DFT results

Q: What does ωB97M-V//r²SCAN+rVV10 give for ClF3 adsorbed on OH-terminated amorphous InGaZnO4 (6.9 OH nm⁻²) (adsorbed without dissociation, 0.86/nm²) (remark: not checked against measurements; one small patch, and a learned potential made the glass; the surface is metastable, as it has a lower form; at best metastable, as a reacted form is lower in r2SCAN+rVV10)?
A: The adsorption energy, negative when adsorption is favourable is -0.87 eV.

Q: What does HSE06 ΔSCF on r²SCAN geometries give for hydrogen in an interstitial position (H_i) in zinc-blende indium(III) phosphide (#216) (charge +1, atom: P with 1 H at 1.42 Å and 3 In at 2.58 Å, 1.4 Å from the defect) (remark: such values missed their lab check, which had only other elements; one k-point can split like atoms by about 0.3 eV)?
A: The ΔBE(P 2p) vs. defect-free bulk is 1.01 eV.

Task: estimate the optB88-vdW//r²SCAN+rVV10 result for the reaction [C5H13O2Si]* + Ru(tmm)(CO)3 → [C5H13O2Si]Ru(tmm)(CO)2* + CO (Ru(tmm)(CO)3 = tricarbonyl(trimethylenemethane)ruthenium) at a full inhibitor layer of trimethoxy(propyl)silane (bound by Si(nPr)(OMe)3 → SiC5H13O2* + CH2O* + ½ H2; 2.0 per nm²) on clean W(110) (1.48 nm² of surface per supercell) (remark: not checked against measurements; the separated products may be too high).
Answer: overall reaction energy, separated reactants to separated products 1.34 eV

Task: estimate the r²SCAN-D4//ωB97X-D3(BJ) result for the gas-phase ion-pair formation e⁻ + SiMe3(vinyl) → SiMe3⁺ + C2H3⁻ + e⁻ (remark: not checked against measurements).
Answer: thermochemical onset at 0 K 9.78 eV